Crystal, Space group, Theory, Result
nickel(III) fluoride, Pm-3m, r²SCAN+rVV10, magnetic moment 0.25 μB/atom
scandium vanadium nitride ScV2N2, Immm, PBEsol, volume 11.2 Å³/atom